Computed values

revPBE+D3(BJ) run on InAlO3 in R3c (remark: doubtful: it includes the strain energy of another functional's geometry) finished: formation energy from the elements = -2.3 eV/atom
DFT (PBEsol) run on Pd5PtGeSi2 in P1, #1, neutral Si vacancy defect (next to 8 Pd and 1 Pt), 27-atom cell, from the pure elements finished: energy of formation = 3.2 eV
DFT (PBE) run on AgCuS in Pnma finished: a-axis lattice constant = 8.336 angstrom, b-axis lattice constant = 4.024 angstrom, c lattice constant = 6.645 angstrom
DFT (PBE) run on B5N2P3 in Imm2, #44, (0 1 0)-oriented surface, 14.8 Å film finished: vacuum work function = 5.2 eV